DFT results

compound & case & functional & remark & isotropic ¹⁷O hyperfine coupling [MHz] & principal ¹⁷O hyperfine value (smallest in size) [MHz] & principal ¹⁷O hyperfine value (middle in size) [MHz] & principal ¹⁷O hyperfine value (largest in size) [MHz] \\
\hline
amorphous InGaZnO4 of low density (4.75 g/cm³) & O atom (neighbours Ga at 1.86 Å (which has 4 O), In at 2.04 Å (5 O), In at 2.12 Å (4 O); 2.6 Å from the defect) at an O vacancy holding one H (charge 0; as H on metal; the missing O was bonded to 2 In and 1 Ga; nearest metals Ga at 1.7 Å, In at 2.7 Å, Zn at 3.3 Å, Ga at 3.3 Å and In at 3.4 Å) & LAK on r2SCAN geometries & not checked against measurements; a learned potential made the glass & -51.7 & -41.8 & -42.3 & -71.2 \\